{"compound": "A-site-ordered perovskite calcium copper ruthenate", "method": "r²SCAN", "nearest neighbours (Cu–O) [Å]": 1.91, "nearest neighbours (Ru–O) [Å]": 1.99, "nearest neighbours (Ca–O) [Å]": 2.62}
{"compound": "ilmenite-type VCuO3", "space_group": "R-3", "method": "r²SCAN", "nearest neighbours (V–O) [Å]": 1.77, "nearest neighbours (Cu–O) [Å]": 2.02}